Calculated properties

Formula & Space group & Method & Remark & Formation energy [eV per atom] \\
\hline
Sr$_2$GeAsSb & P$\bar{1}$ & rMS-RPBEl & doubtful: it includes the strain energy of another functional's geometry & -0.76 \\